Calculated properties

* Li2NbO6Ta [R3]: DFT (PBEsol) elastic constant C44 74.47 GPa, Poisson's ratio (Hill average) 0.238, longitudinal speed of sound in a polycrystal 6.070 km/s, transverse speed of sound in a polycrystal 3.560 km/s, elastic Debye temperature 536.5 K
* Ga3Te2Se, sheet: PBEsol+D3 electron affinity 3.59 eV
* Fe3CoNi8 [P2/m], neutral Ni vacancy (site 5 of 5), 24-atom cell: DFT-LDA mean outward shift of the defect site's first shell of neighbours -0.029 Å, largest shift of a host atom 0.075 Å
* AsO5Ta [C2/c]: DFT (PBE) (remark: doubtful) hole mass (harmonic mean over directions) 2.801 m_e
* In3PSb2 [Imm2], (010) surface, 13.4 Å film: DFT (PBEsol) electron affinity 4.24 eV
* ordered In0.75Ga0.25Sb (010) surface [Cm], 6.9 Å film: vdW-DF-cx ionization potential 4.56 eV
* Cu2Ni (111) surface [Fm-3m], 15.9 Å film: DFT (PBE) mean distance to the nearest neighbour 2.356 Å, distance between the film's outermost nuclei 13.71 Å, shortest distance between two atoms 2.288 Å
* Ga3In3Se4Te2 [Cm], 2D sheet, 2 layers: revTPSS calculated band gap 1.21 eV
* α-cristobalite germanium dioxide (100) surface, 7.4 Å film: DFT (PBEsol) surface energy 0.42 J/m²
* As3GaIn2 (100) surface [I-4m2], 6.3 Å film: DFT-LDA electron affinity 4.74 eV
* In3P2Sb [I-4m2], (100) surface, 8.6 Å film: DFT-LDA ionization potential 4.90 eV
* Al2LiNaSe4 (010) surface [C2221], 9.6 Å film: PBEsol+D3 ionization potential 4.41 eV